crystal & space group & method & energy of formation [eV per atom] \\
\hline
orthorhombic AgPdMoCl6 & No. 18 & r²SCAN+U+rVV10 & -0.88 \\
Th2Ru3Ir3B4 & Imm2 & r²SCAN & -0.70 \\
cubic La4C & No. 221 & r²SCAN & 0.04 \\
trigonal CaF2·6H2O & No. 150 & r²SCAN+D3 & -1.50 \\
monoclinic BaPb(CO3)2 & No. 6 & r²SCAN+rVV10 & -1.99 \\
Ba2HoRuO6 & Fm-3m & r²SCAN & -2.78 \\
tetragonal RbCa2H5 & No. 140 & r²SCAN & -0.52 \\
tetragonal FePt2Cu & No. 123 & r²SCAN & -0.31 \\